DFT results

| Compound | Case | Functional | Remark | Result |
|---|---|---|---|---|
| SnSSe on SnSe2 with the S plane at the interface (S-Sn-Se upward), AbC CbA stacking | sites labeled bottom to top, uppercase for anions and lowercase for cations, strained to the same lattice parameter | HSE06-D3(BJ) on r²SCAN+rVV10 geometries | not checked against measurements | Δφ (electrostatic potential in vacuum, above minus below) 339.6 mV |
| AbbA CbA stacking of SnSSe (S-Sn-Se, bottom to top) on GaSe | sites labeled bottom to top, uppercase for anions and lowercase for cations, strained to the same lattice parameter | optB86b-vdW | not checked against measurements | Δφ (electrostatic potential in vacuum, above minus below) 164.9 mV; interlayer shear mode frequency in the rigid-layer approximation 17.5 cm-1; rigid-layer breathing mode frequency 26.4 cm-1 |
| bilayer of GaSe-type Ga2SSe (S-Ga-Ga-Se from the bottom) on PtSe2 in AbC CbbC stacking | sites labeled bottom to top, uppercase for anions and lowercase for cations, strained to the same lattice parameter | optB86b-vdW | not checked against measurements | Δφ (electrostatic potential in vacuum, above minus below) 329.2 mV |
| a 5-layer stack of H-MoTe2 in AbA BcB AbA CaC AbA stacking | sites lettered from the bottom, anions in capitals | HSE06-D3(BJ) on r²SCAN+rVV10 geometries | not checked against measurements | Δφ (electrostatic potential in vacuum, above minus below) 2.2 mV; 2D sheet polarization normal to the plane (positive toward the top) 0.019 pC/m |
| bilayer with PtSe2 below and PtSSe above, AbC BaC stacking, PtSSe layered Se-Pt-S from the bottom | sites labeled bottom to top, uppercase for anions and lowercase for cations, strained to the same lattice parameter | HSE06-D3(BJ) on r²SCAN+rVV10 geometries | not checked against measurements | Δφ (electrostatic potential in vacuum, above minus below) -830.1 mV |
| a bilayer of GaSe-type Ga2SSe (Se-Ga-Ga-S from the bottom) on GaSe in AbbA BccB stacking | sites lettered from the bottom, anions in capitals, strained to a common lattice | optB86b-vdW | not checked against measurements | Δφ (electrostatic potential in vacuum, above minus below) -288.3 mV; interlayer shear mode frequency in the rigid-layer approximation 13.6 cm-1; rigid-layer breathing mode frequency 25.9 cm-1 |
| bilayer of GaSe-type GaInSe2 (Se-Ga-In-Se from the bottom) in AbbA CaaC stacking | registry given bottom first, anions in caps | optB86b-vdW | not checked against measurements | Δφ (electrostatic potential in vacuum, above minus below) -386.6 mV; interlayer shear mode frequency in the rigid-layer approximation 12.6 cm-1; rigid-layer breathing mode frequency 23.8 cm-1 |
| bilayer of GaSe-type Ga2SeTe (Se-Ga-Ga-Te from the bottom) on SnSe2 in AbC BccB stacking | sites labeled bottom to top, uppercase for anions and lowercase for cations, strained to the same lattice parameter | rev-vdW-DF2 | not checked against measurements; rough, as the gap is nearly or fully closed | Δφ (electrostatic potential in vacuum, above minus below) 528.1 mV; interlayer shear mode frequency in the rigid-layer approximation 13.2 cm-1; rigid-layer breathing mode frequency 25.2 cm-1 |
| a bilayer of GaSe-type Ga2SSe (Se-Ga-Ga-S from the bottom) on GaS midway between AbbA BccB and AbbA CaaC stacking | sites lettered from the bottom, anions in capitals, strained to a common lattice | HSE06-D3(BJ) on r²SCAN+rVV10 geometries | not checked against measurements | Δφ (electrostatic potential in vacuum, above minus below) -215.9 mV |
| 3R-like WGe2N4 homobilayer with the stacking sequence AbBcBbA BcCaCcB | registry given bottom first, anions in caps | r²SCAN+rVV10 | not checked against measurements | Δφ (electrostatic potential in vacuum, above minus below) 120.5 mV; electrostatic potential offset Δφ of the upper layer relative to the lower (averaged over atomic positions) 118.6 mV; electron transfer from the bottom layer to the top layer -2.18 ×10¹² cm⁻² |
| a 4-layer stack of GaSe in AbbA CaaC AccA CbbC stacking | sites lettered from the bottom, anions in capitals | HSE06-D3(BJ) on r²SCAN+rVV10 geometries | not checked against measurements | Δφ (electrostatic potential in vacuum, above minus below) 0.0 mV; 2D sheet polarization normal to the plane (positive toward the top) 0.000 pC/m |
| a bilayer of H-MoSeTe (Se-Mo-Te from the bottom) in AbA AcA stacking | sites lettered from the bottom, anions in capitals | rev-vdW-DF2 | not checked against measurements | Δφ (electrostatic potential in vacuum, above minus below) 1312.0 mV |